Relaxed structures from a DFT study of these cases:
- perovskite BaTiO3 with 4 La for Ba and 4 Al for Ti in 8 formula units; one quasi-random cell, stress-free
- perovskite LaAlO3; stress-free

They can include metastable forms, forms that only their symmetry keeps from distorting, and reference structures, such as a clean host or a free molecule. Many lattices were held, and may come from another functional. Learned potentials proposed many of the starting structures, and made any amorphous part.

A crystal, started in the perovskite structure (AlBaLaTiO6), relaxed in PBEsol with the lattice free:
{"group": "Cc", "cell": {"a": 10.964, "b": 10.971, "c": 7.773, "beta": 90.0}, "sites": [["Al", "4a", 0.2482, 0.5, 0.2493], ["Al", "4a", 0.4995, 0.248, 0.2492], ["Ba", "4a", 0.2499, 0.2546, 0.4991], ["Ba", "4a", 0.4954, 0.4988, 0.4993], ["La", "4a", 0.0062, 0.4996, 0.9988], ["La", "4a", 0.249, 0.2606, 0.001], ["O", "4a", 0.0068, 0.254, 0.9982], ["O", "4a", 0.1214, 0.3784, 0.7566], ["O", "4a", 0.1215, 0.3802, 0.2437], ["O", "4a", 0.1276, 0.1283, 0.7495], ["O", "4a", 0.1287, 0.1294, 0.2485], ["O", "4a", 0.2405, 0.4955, 0.9994], ["O", "4a", 0.2577, 0.0106, 0.999], ["O", "4a", 0.3691, 0.3694, 0.2385], ["O", "4a", 0.3701, 0.3719, 0.7577], ["O", "4a", 0.379, 0.1213, 0.7432], ["O", "4a", 0.3803, 0.1203, 0.2541], ["O", "4a", 0.4928, 0.2372, 0.0003], ["Ti", "4a", 0.2506, 0.0007, 0.75], ["Ti", "4a", 0.499, 0.2495, 0.7495]]}

A crystal, started in the perovskite structure (AlBaLaTiO6), relaxed in r2SCAN+rVV10 with the lattice free:
{"group": "Cc", "cell": {"a": 10.991, "b": 10.994, "c": 7.788, "beta": 90.02}, "sites": [["Al", "4a", 0.2482, 0.4999, 0.2493], ["Al", "4a", 0.4995, 0.248, 0.2492], ["Ba", "4a", 0.25, 0.2542, 0.499], ["Ba", "4a", 0.4951, 0.4989, 0.4991], ["La", "4a", 0.0071, 0.4997, 0.4993], ["La", "4a", 0.25, 0.2598, 0.0013], ["O", "4a", 0.0053, 0.2572, 0.9978], ["O", "4a", 0.1206, 0.3793, 0.7537], ["O", "4a", 0.1219, 0.38, 0.2456], ["O", "4a", 0.1279, 0.1292, 0.7536], ["O", "4a", 0.1284, 0.1291, 0.2445], ["O", "4a", 0.2406, 0.4941, 0.9993], ["O", "4a", 0.2571, 0.005, 0.999], ["O", "4a", 0.3696, 0.3719, 0.7561], ["O", "4a", 0.3697, 0.3701, 0.2405], ["O", "4a", 0.3789, 0.1212, 0.7499], ["O", "4a", 0.3793, 0.1216, 0.2474], ["O", "4a", 0.4945, 0.2409, 0.0005], ["Ti", "4a", 0.2505, 0.0008, 0.7499], ["Ti", "4a", 0.4992, 0.2497, 0.7496]]}

A crystal, started in the perovskite structure (AlBaLaTiO6), relaxed in LDA with the lattice free:
{"group": "Cc", "cell": {"a": 10.877, "b": 10.881, "c": 7.708, "beta": 90.01}, "sites": [["Al", "4a", 0.2484, 0.4999, 0.2493], ["Al", "4a", 0.4995, 0.2482, 0.2492], ["Ba", "4a", 0.2499, 0.2544, 0.4991], ["Ba", "4a", 0.4952, 0.4989, 0.4992], ["La", "4a", 0.0063, 0.4999, 0.9992], ["La", "4a", 0.2492, 0.2597, 0.0012], ["O", "4a", 0.0062, 0.2554, 0.998], ["O", "4a", 0.121, 0.3789, 0.7553], ["O", "4a", 0.1219, 0.3799, 0.2445], ["O", "4a", 0.1278, 0.1288, 0.7515], ["O", "4a", 0.1286, 0.1292, 0.2465], ["O", "4a", 0.2406, 0.4948, 0.9993], ["O", "4a", 0.2577, 0.0082, 0.999], ["O", "4a", 0.3696, 0.3699, 0.2395], ["O", "4a", 0.3698, 0.3718, 0.757], ["O", "4a", 0.3793, 0.121, 0.7461], ["O", "4a", 0.3797, 0.1211, 0.251], ["O", "4a", 0.4935, 0.2389, 0.0004], ["Ti", "4a", 0.2505, 0.0006, 0.7498], ["Ti", "4a", 0.499, 0.2496, 0.7496]]}
